DFT-PBEsol run on Ge8S3Se4Te in Cm, Li_{Ge} center (site 5 of 8), 1 in 24 finished: unit-cell parameter a = 6.723 Å, b-axis length = 3.874 Å, length of lattice vector c = 26.06 Å, average distance from the dopant site to its 3 nearest neighbors = 2.580 Å, relative change in volume per atom = -1.189 %
DFT-r2SCAN run on C4NSc8 in R-3m, P_{N} center, 1 in 4 finished: unit-cell parameter a = 6.664 Å, length of lattice vector c = 16.50 Å, average distance from the dopant site to its 6 nearest neighbors = 2.543 Å, relative change in volume per atom = 2.833 %
DFT-r2SCAN run on PtSi2 in Fm-3m finished: unit-cell parameter a = 5.767 Å
r2SCAN+rVV10 run on Ge2MnTe4 in R-3m, Sn_{Mn} center, 1 in 4 finished: unit-cell parameter a = 4.029 Å, length of lattice vector c = 41.44 Å, average distance from the dopant site to its 6 nearest neighbors = 2.931 Å, relative change in volume per atom = 2.037 %
DFT-r2SCAN run on CuCoAl in P-62m finished: unit-cell parameter a = 6.947 Å, length of lattice vector c = 2.586 Å, ρ = 6.889 g/cm³, mean NN distance = 2.474 Å, Cu–neighbour distance averaged over the 13 closest atoms = 2.617 Å
DFT-r2SCAN run on Cu2SnTe3 in Cm finished: unit-cell parameter a = 7.480 Å, b-axis length = 12.99 Å, length of lattice vector c = 4.361 Å
DFT-r2SCAN run on magnesium metavanadate in C2/c finished: unit-cell parameter a = 10.01 Å, b-axis length = 8.971 Å, length of lattice vector c = 5.790 Å, ρ = 3.039 g/cm³, mean NN distance = 1.722 Å, lattice parameter β (conventional cell) = 110.9 °
DFT-r2SCAN run on Y2MnGa3 in P63/mmc, Cu substituting for Mn, 16.7% Cu finished: unit-cell parameter a = 5.571 Å, length of lattice vector c = 8.593 Å, average distance from the dopant site to its 6 nearest neighbors = 2.673 Å, relative change in volume per atom = -0.787 %
DFT-r2SCAN run on magnesium orthogermanate in Fddd finished: unit-cell parameter a = 5.996 Å, b-axis length = 9.602 Å, length of lattice vector c = 10.80 Å
DFT-r2SCAN run on NiSi2 in Fm-3m, W substituting for Ni, 1 in 16 finished: unit-cell parameter a = 5.411 Å, average distance from the dopant site to its 8 nearest neighbors = 2.445 Å, relative change in volume per atom = 1.765 %
DFT-r2SCAN run on BiC3Ti4 in R-3m finished: unit-cell parameter a = 3.175 Å, length of lattice vector c = 35.99 Å, ρ = 6.923 g/cm³, mean NN distance = 2.237 Å, closest atom–atom distance = 2.069 Å
DFT-r2SCAN run on Au2Ge4Rh2Sr3 in C2/m, Ag_{Rh} center, 1 in 6 finished: unit-cell parameter a = 6.254 Å, b-axis length = 25.44 Å, length of lattice vector c = 4.377 Å, average distance from the dopant site to its 4 nearest neighbors = 2.584 Å, relative change in volume per atom = 1.692 %
DFT-r2SCAN run on 2H-CuAlO2 in P63/mmc, B substituting for Cu, 1 in 8 finished: unit-cell parameter a = 2.852 Å, length of lattice vector c = 11.35 Å, average distance from the dopant site to its 2 nearest neighbors = 1.706 Å, relative change in volume per atom = 0.932 %
DFT-r2SCAN run on Nb2MoAlC2 in P3m1 finished: unit-cell parameter a = 3.089 Å, length of lattice vector c = 19.02 Å
DFT-r2SCAN run on CoGeMn2 in F-43m, Ru_{Co} center, 1 in 8 (remark: doubtful: the run may have ended in a false, metastable or unconverged electronic or spin state) finished: unit-cell parameter a = 5.921 Å, average distance from the dopant site to its 8 nearest neighbors = 2.678 Å
DFT-r2SCAN run on InRh2Si in P4/mmm, Sn_{In} center, 1 in 8 finished: unit-cell parameter a = 2.904 Å, length of lattice vector c = 6.968 Å, average distance from the dopant site to its 12 nearest neighbors = 2.913 Å, relative change in volume per atom = 0.251 %